Simulation summary

According to DFT-r2SCAN, cubic Ir3RhIn4 (Im-3m, #229) (remark: doubtful: the cell and its end members may not have kept one structure) has an energy of mixing from RhIn and IrIn in the Pm-3m structure of -3.983 meV/atom.